- orthorhombic NaAlF$_{4}$(010) on tetragonal MgF$_{2}$(100), coincidence cell 2: r²SCAN+rVV10 with HSE06 band edges valence band offset ΔE$_{v}$ (positive if lower in the substrate) 1.64 eV, conduction band offset ΔE$_{c}$ (positive if lower in the substrate) 1.30 eV